First-principles data

According to r2SCAN with hybrid band edges, a-Ta2O5 deposited on Si3Ge (remark: a learned potential made the glass; this method failed its lab check) has a barrier height for electrons going from Si3Ge to Ta2O5 of 0.82 eV and a barrier height for holes going from Si3Ge to Ta2O5 of 3.944 eV.